First-principles data

Calculations on HfZr2TiC2N2 (space group #12) with HISS (remark: doubtful: it includes the strain energy of another functional's geometry) yield an energy of mixing ΔE_mix (reference states: HfTi3C2N2 and HfZr3C2N2, both in space group R-3m) of 47.70 meV per atom.